We ran r²SCAN on Mn<sub>4</sub>O<sub>12</sub>RaSr<sub>3</sub> in P-6m2, No. 187 and found that its Néel transition temperature is 191 K, its T<sub>ord</sub> (mean field) is 326 K, its spin wave (SW) bandwidth W<sub>SW</sub> is 60 meV and its maximum spin-wave velocity is 16 km s⁻¹.

We ran r²SCAN with HSE06 band edges on antisite Cu on the Nb sublattice in CuNb<sub>3</sub>O<sub>8</sub> in P2<sub>1</sub>/c, No. 14 (4e site at (0.25, 0.75, 0.42), most favorable growth conditions for the defect) (remark: further charges may be stable) and found that its defect formation energy of the -3 charge state for E<sub>F</sub> at the valence band edge is 2.00 eV and its defect formation energy of the -4 charge state for E<sub>F</sub> at the valence band edge is 3.00 eV.

When the 197Au Mössbauer spectrum of SrAu2Se2 in I41/amd is calculated with r²SCAN+rVV10, the QS(Au) is -4.55 mm/s, the V<sub>zz</sub> at the Au nucleus is -42.1 ×10²¹ V/m² and the asymmetry parameter of the electric field gradient at Au is 0.33.

When Ca<sub>2</sub>O<sub>8</sub>Tc<sub>3</sub> in C2/m, No. 12 is calculated with r²SCAN, the Néel transition temperature is 78 K, the T<sub>ord</sub> (mean field) is 789 K, the Curie-Weiss temperature θ<sub>CW</sub> is -455 K, the spin wave (SW) bandwidth W<sub>SW</sub> is 118 meV, the maximum spin-wave velocity is 16 km s⁻¹ and the lowest magnon propagation speed is 0.16 km s⁻¹.

When amorphous Co87Zr13 is calculated with r²SCAN (remark: a learned potential made the glass; the density missed its lab check), the Young modulus is 129.007 GPa, the mean coordination by solid-angle shells is 12.495 and the mean bond length by solid-angle shells is 2.595 Å.

When MgP<sub>4</sub>Rh<sub>6</sub> in P-6m2, No. 187 is calculated with r²SCAN, the energy of the lowest-lying plasmon is 20.78 eV and the width of the hyperbolic region is 0.00 eV.

We ran r²SCAN with HSE06 band edges on interstitial H in Al<sub>2</sub>As<sub>4</sub>Ca<sub>3</sub> in C2/c, No. 15 (at the allowed chemical potentials that minimize its formation energy) and found that its formation energy with the Fermi level at midgap is 0.92 eV.

We ran r²SCAN on IrNi<sub>2</sub> in Cmcm, No. 63 and found that its minimum unscreened plasma energy over polarizations is 3.92 eV and its energy of the lowest-lying plasmon is 22.94 eV.

We ran r²SCAN+rVV10 with HSE06 band edges on hexagonal Pr(0001) deposited on cubic GaN(111)A (remark: this method failed a lab check: a barrier's change between two metals on one substrate; 4f levels left out) and found that its Schottky barrier to the conduction band is 1.25 eV and its Schottky barrier to the valence band is 1.75 eV.

We ran r²SCAN+rVV10 on Ru(0001) on top of LiAlO<sub>2</sub>(100) and found that its interfacial distance is 1.99 Å.

When BiHgF5 in C2/c is calculated with r²SCAN, the asymmetry parameter of the electric field gradient at Bi is 0.43, the V<sub>zz</sub> at the Hg nucleus is 31.8 ×10²¹ V/m² and the asymmetry parameter of the electric field gradient at Hg is 0.36.

We ran r²SCAN on Ac<sub>2</sub>PtZn<sub>3</sub> in Pmm2, No. 25 and found that its V<sub>zz</sub> at the Pt nucleus is 37.0 ×10²¹ V/m² and its asymmetry parameter of the electric field gradient at Pt is 0.16.

We ran r²SCAN+rVV10 on a random solid solution of Ge<sub>0.938</sub>Rh<sub>0.062</sub>Se in Pnma, No. 62 (remark: The cell didn't keep the structure that is given, since its layers have bonded to each other (one Rh-Se contact between them has closed from 3.36 to 2.47 Å), so its values are those of a distorted form) and found that its enthalpy of formation is -0.2 eV atom⁻¹.

We ran r²SCAN on Cu3Si in P63/mmc and found that its energy of the lowest-lying plasmon is 17.51 eV.

We ran r²SCAN on AuHfInTi in P4mm, No. 99 and found that its V<sub>zz</sub> at the Au nucleus is -24.4 ×10²¹ V/m², its asymmetry parameter of the electric field gradient at Au is 0.00, its magnitude of the Au quadrupole coupling constant is 323 MHz and its position of the highest-frequency peak in the gold NQR spectrum is 161 MHz.

We ran r²SCAN+rVV10 shifted to the HSE06 gap on C10H10O2 in P-1 and found that its Abbe no. is 7.0.

When Ba<sub>2</sub>GeIr<sub>3</sub>O<sub>12</sub> in R-3m, No. 166 is calculated with r²SCAN, the V<sub>zz</sub> at the Ge nucleus is 0.13 ×10²¹ V/m² and the asymmetry parameter of the electric field gradient at Ge is 0.00.

When Ga<sub>2</sub>Ir<sub>2</sub>NiZnZr<sub>3</sub> in Amm2, No. 38 is calculated with r²SCAN, the magnitude of the Ir quadrupole coupling constant is 756 MHz and the position of the highest-frequency peak in the iridium NQR spectrum is 378 MHz.

When Co<sub>2</sub>Ga<sub>5</sub>Hf in I4/mmm, No. 139 is calculated with r²SCAN + SOC, the orbital moment per Co atom (M ∥ c) is 0.016 μ_B and the Co orbital magnetic moment (spin quantization axis along a) is 0.013 μ_B.

We ran r²SCAN on Y2Pd4Pt2B in I4/mmm and found that its V<sub>zz</sub> at the Pt nucleus is -15.8 ×10²¹ V/m² and its asymmetry parameter of the electric field gradient at Pt is 0.00.

We ran r²SCAN+U shifted to the HSE06 gap on CaMn<sub>2</sub>O<sub>4</sub> in Cmcm, No. 63 and found that its refractive index at a wavelength of 589 nm is 2.01 and its direct optical absorption coefficient α at λ = 589 nm is 6.8 per μm. When CaMn2O4 (marokite, Pbcm) is measured, the refractive index is 2.42 (at 589 nm, greatest principal value, approximate).

We ran r²SCAN on AlCa<sub>2</sub> in I4/mmm, No. 139 and found that its magnetic moment is 0.0 μB per atom.

When Ca2PtAl3 in P63/mmc is calculated with r²SCAN, the V<sub>zz</sub> at the Pt nucleus is -3.48 ×10²¹ V/m² and the asymmetry parameter of the electric field gradient at Pt is 0.00.

We ran r²SCAN+rVV10 on Cs3Ce3SnS8 in R-3m and found that its average atomic basin volume of cesium from Bader analysis is 37.4 Å^3, its average atomic basin volume of cerium from Bader analysis is 20.2 Å^3, its average atomic basin volume of tin from Bader analysis is 17.2 Å^3 and its average atomic basin volume of sulfur from Bader analysis is 33.5 Å^3.

We ran r²SCAN on the GaN/Al<sub>0.8</sub>Nb<sub>0.2</sub>O<sub>1.7</sub> interface (remark: a learned potential made the glass) and found that its gate dielectric density is 3.214 g/cm3 and its high-frequency dielectric constant of the insulator is 2.945.

We ran r²SCAN on Ag<sub>4</sub>AuY<sub>5</sub> in P4/mmm, No. 123 and found that its V<sub>zz</sub> at the Au nucleus is -4.17 ×10²¹ V/m², its asymmetry parameter of the electric field gradient at Au is 0.00, its magnitude of the Au quadrupole coupling constant is 55.1 MHz and its position of the highest-frequency peak in the gold NQR spectrum is 27.6 MHz.

We ran r²SCAN on Ga<sub>2</sub>MgPt<sub>2</sub>Y in P-3m1, No. 164 and found that its V<sub>zz</sub> at the Pt nucleus is 24.3 ×10²¹ V/m² and its asymmetry parameter of the electric field gradient at Pt is 0.00.

When amorphous Sb<sub>29</sub>Se<sub>33</sub>S<sub>38</sub> is calculated with r²SCAN+rVV10 (remark: this method failed its lab check; its conductivities tend to be low), the Allen–Feldman thermal conductivity κ<sub>AF</sub> at T = 100 K is 0.128 W/m-K, the Allen–Feldman thermal conductivity κ<sub>AF</sub> at T = 150 K is 0.136 W/m-K, the Allen–Feldman thermal conductivity κ<sub>AF</sub> at T = 200 K is 0.140 W/m-K, the Allen–Feldman thermal conductivity κ<sub>AF</sub> at T = 250 K is 0.142 W/m-K, the Allen–Feldman thermal conductivity κ<sub>AF</sub> at T = 400 K is 0.144 W/m-K and the Allen–Feldman thermal conductivity κ<sub>AF</sub> at T = 500 K is 0.145 W/m-K.

We ran r²SCAN on BaAlSiH in P3m1 and found that its polaronic electron mass is 0.46 mₑ and its hole polaron effective mass is 0.89 mₑ.

We ran r²SCAN + SOC on Cl<sub>6</sub>CuFeRb<sub>2</sub> in Fm-3m, No. 225 and found that its orbital moment per Fe atom (M ∥ c) is 0.039 μ_B and its Fe orbital magnetic moment (spin quantization axis along a) is 0.040 μ_B.

We ran GW (G₀W₀@r²SCAN) on RhSiTe in P2<sub>1</sub>/c, No. 14 and found that its theoretical E<sub>g</sub> (direct) is 1.12 eV, its theoretical E<sub>g</sub> (with SOC) is 0.85 eV and its theoretical lowest direct bandgap including spin-orbit interaction is 1.12 eV.

When Fe<sub>3</sub>Zn in Cmmm, No. 65 is calculated with r²SCAN + SOC, the MCA constant is 0.33 MJ/m³ and the magnetocrystalline anisotropy (MCA) is 0.034 meV per magnetic atom.